Calculated properties

HSE run on scheelite-type LuVO4 (space group No. 88), Lu self-interstitial (remark: further charges may be stable) finished: E(+3/+2) - E_VBM = 2.30 eV, E_CBM - E(+3/+2) = 1.87 eV, E(+2/0) - E_VBM = 2.77 eV, E_CBM - E(+2/0) = 1.41 eV
DD-RSH-CAM run on trigonal SrMg2Sb2 (space group No. 164), Al on the Mg site finished: E(+1/0) - E_VBM = 1.59 eV, E_CBM - E(+1/0) = 0.02 eV
r2SCAN with HSE06 band edges run on orthorhombic Mg3SeS2 (space group No. 71), S self-interstitial finished: E(+1/0) - E_VBM = 0.63 eV, E_CBM - E(+1/0) = 2.60 eV
DD-RSH-CAM run on Lu2WO6 (space group P212121), interstitial Lu (remark: further charges may be stable) finished: E(+3/+2) - E_VBM = 4.08 eV, E_CBM - E(+3/+2) = 2.07 eV, E(+2/+1) - E_VBM = 4.44 eV, E_CBM - E(+2/+1) = 1.71 eV